Computed values

crystal & symmetry & case & theory & remark & result \\
\hline
hexagonal BN & - & chromium interstitial defect & r2SCAN+rVV10 & a lower state may be missing & μ_Cr in the PAW sphere at defect charge state q = -1 2.58 Bohr magnetons \\
ferroelectric LiNbO$_{3}$ & - & chromium substitutional on lithium & DFT (r2SCAN) & this charge state isn't settled & μ_Cr in the PAW sphere at defect charge state q = +1 2.44 Bohr magnetons \\
cristobalite-like GeSe$_{2}$ & I$\bar{4}$2d & chromium substitutional on germanium & r2SCAN+rVV10 & - & μ_Cr in the PAW sphere at defect charge state q = -1 2.73 Bohr magnetons; μ_Cr in the PAW sphere at defect charge state q = -2 3.25 Bohr magnetons \\
α-Al$_{2}$O$_{3}$ & - & chromium substitutional on aluminum & DFT (r2SCAN) & - & μ_Cr in the PAW sphere at defect charge state q = +2 1.15 Bohr magnetons; μ_Cr in the PAW sphere at defect charge state q = +1 1.86 Bohr magnetons; μ_Cr in the PAW sphere at defect charge state q = 0 2.63 Bohr magnetons; μ_Cr in the PAW sphere at defect charge state q = -1 3.35 Bohr magnetons; μ_Cr in the PAW sphere at defect charge state q = -2 3.86 Bohr magnetons \\
3C-GaP & - & chromium interstitial defect & DFT (r2SCAN) & a lower state may be missing & μ_Cr in the PAW sphere at defect charge state q = 0 3.12 Bohr magnetons; μ_Cr in the PAW sphere at defect charge state q = -1 2.71 Bohr magnetons \\
wurtzite GaN & P63mc & interstitial Cr & DFT (r2SCAN) & a lower state may be missing & μ_Cr in the PAW sphere at defect charge state q = +1 3.49 Bohr magnetons; μ_Cr in the PAW sphere at defect charge state q = 0 3.02 Bohr magnetons \\
α-Ga$_{2}$O$_{3}$ & R$\bar{3}$c & chromium substitutional on gallium & DFT (r2SCAN) & - & μ_Cr in the PAW sphere at defect charge state q = 0 2.64 Bohr magnetons \\
HfO2 & Pca21 & Cr on Hf's site & DFT (r2SCAN) & - & μ_Cr in the PAW sphere at defect charge state q = +1 1.13 Bohr magnetons; μ_Cr in the PAW sphere at defect charge state q = 0 1.93 Bohr magnetons; μ_Cr in the PAW sphere at defect charge state q = -1 2.67 Bohr magnetons; μ_Cr in the PAW sphere at defect charge state q = -2 3.36 Bohr magnetons; μ_Cr in the PAW sphere at defect charge state q = -4 3.34 Bohr magnetons \\